Calculated properties

Crystal & System & Functional & Remark & Intrinsic E$_c$ from the steepest slope of the path (forward) [MV/cm] & E$_c$,int from the path's maximum slope, backward direction [MV/cm] \\
\hline
polar orthorhombic (Pca21) ZrO2 with uncompensated vacancies on 3.12% of the O sites & (001) film at -2% biaxial strain, Zr32O62 cell, uniform polarization reversal through the tetragonal structure & r2SCAN & the same calculation in r2SCAN+rVV10 missed its lab check; real films switch at far lower fields & 11.1 & 10.9 \\
polar orthorhombic (Pca21) Hf$_{0.5}$Zr$_{0.5}$O$_2$ with N on 3.12% of the anion sites and compensating vacancies on 1.56% of the O sites & (111) film at -2% biaxial strain, one quasi-random Hf16Zr16O61N2 cell, uniform polarization reversal with the polar and spacer layers swapping roles & r2SCAN & the same calculation in r2SCAN+rVV10 missed its lab check; real films switch at far lower fields & 8.7 & 5.7 \\
polar orthorhombic (Pca21) Hf0.5Zr0.5O2 with Ti on 12.5% of the cation sites & (111) film at 0% biaxial strain, one quasi-random Hf14Zr14Ti4O64 cell, uniform polarization reversal through the tetragonal structure & PBEsol & the same calculation in r2SCAN+rVV10 missed its lab check; the tetragonal structure is distorted; real films switch at far lower fields & 8.7 & 12.5 \\
Pca2₁ HfO$_2$ with Y on 6.25% and Nb on 6.25% of the cation sites & (001) film at 0% biaxial strain, one quasi-random Hf28Y2Nb2O64 cell, uniform polarization reversal with oxygen crossing the cation planes, through Pbcm & LDA & the same calculation in r2SCAN+rVV10 missed its lab check; real films switch at far lower fields & 18.4 & 18.4 \\
Y-substituted wurtzite Al$_{0.67}$Sc$_{0.33}$N (16.7% cation-site substitution) & (0001) film at -1% biaxial strain, one quasi-random Al24Sc16Y8N48 cell, uniform polarization reversal through the layered hexagonal structure & r2SCAN & the same calculation in r2SCAN+rVV10 missed its lab check; real films switch at far lower fields & 21.8 & 22.4 \\
Pca2₁ ZrO$_2$ with Si on 3.12% and Ti on 3.12% of the cation sites & stress-free, one quasi-random Zr30SiTiO64 cell, uniform polarization reversal through the tetragonal structure & r2SCAN+rVV10 & this method missed its lab check; the polar phase is strongly distorted; real films switch at far lower fields & 10.0 & 5.6 \\
polar orthorhombic (Pca21) HfO$_2$ with Y on 6.25% of the cation sites and compensating vacancies on 1.56% of the O sites & (001) film at +1% biaxial strain, one quasi-random Hf30Y2O63 cell, uniform polarization reversal through the tetragonal structure & LDA & the same calculation in r2SCAN+rVV10 missed its lab check; the tetragonal structure is no minimum here, so the path may pass by others; real films switch at far lower fields & 13.8 & 12.5 \\
Pca2₁ HfO$_2$ with Sr on 3.12% and Mo on 3.12% of the cation sites & stress-free, one quasi-random Hf30SrMoO64 cell, uniform polarization reversal with the polar and spacer layers swapping roles & r2SCAN+rVV10 & this method missed its lab check; another path to the same state is lower; real films switch at far lower fields & 11.8 & 12.8 \\